N migration along a Σ3 [1-10](111) symmetric tilt boundary of bcc-Ta by RPBE (remark: the same calculation in r2SCAN missed its lab check) → N_i migration barrier, [1-10] direction 2.22 eV, N_i migration barrier, [11-2] direction 2.22 eV
N diffusion along the coincidence interface of Mo(001) with TiN(001), 8:9 lattice match, 45° rotation, strains of -0.7% and -0.7% in TiN by RPBE (remark: the same calculation in r2SCAN missed its lab check; an idealized interface) → N_i migration barrier, [010] direction 1.07 eV, N_i migration barrier, [-100] direction 1.07 eV